formula	space group	system	method	result
Na3Li3Bi2 intermetallic	P-6m2, #187	-	DFT-PBE	lattice constant a 5.183 Å; lattice constant c 9.234 Å
KSbS2	C2/c	(001) surface, 5.9 Å film	HSE06@PBE	electron affinity 3.17 eV